Computed values

orthorhombic TaPd2 [Immm, No. 71]; HISS; density of states within about 0.4 eV of the Fermi level: 0.449 states/eV per atom
hexagonal ScCu5 [P6/mmm, No. 191], Ag dopant on a Cu site (Ag_Cu) (6-fold site), substituted fraction x = 1/30; TASK; density of states within about 0.4 eV of the Fermi level: 0.489 states/eV per atom
tetragonal Sr2HfZrO6 [I4/m, No. 87]; RS-DDH; calculated band gap: 5.91 eV
monoclinic Ba2ThCu2S5 [C2/m, No. 12]; r²SCAN; energy of formation: -1.84 eV per atom
Ag4AlIn3Se8 [C2]; r²SCAN; energy of formation: -0.58 eV per atom
Sn3Si13 [Cm], neutral Sn vacancy (site 1 of 3), 32-atom cell, Si-rich; GGA-PBEsol (remark: doubtful: it relaxed to a cell whose proportions differ from the given one's by over 8%); defect formation energy: 2.52 eV
rhombohedral Cd8SeTe7 [R3m, No. 160]; TASK; calculated widest gap near the Fermi level: 1.648 eV; calculated gap between filled and empty levels: 1.648 eV
monoclinic La2Cu2Ga [C2/m, No. 12]; GGA-PBEsol (remark: doubtful: it relaxed to a cell whose proportions differ from the given one's by over 8%); density of states within about 0.4 eV of the Fermi level: 0.887 states/eV per atom
BaHSI [P63mc]; HSE; calculated widest gap near the Fermi level: 4.937 eV; calculated gap between filled and empty levels: 4.937 eV
tetragonal Ta2Ru3Co3 [P4mm, No. 99], Ni dopant on a Co site (Ni_Co) (next to 4 Co, 4 Ru and 4 Ta), substituted fraction x = 1/12; r²SCAN; density of states within about 0.4 eV of the Fermi level: 0.997 states/eV per atom
orthorhombic BeHg2Te3 [Cmc21, No. 36]; GGA-PBEsol; energy of formation: -0.20 eV per atom
tetragonal LaTiAlGe2 [I-4m2, No. 119], W dopant on a Ti site (W_Ti), substituted fraction x = 1/5; HSE; density of states within about 0.4 eV of the Fermi level: 0.468 states/eV per atom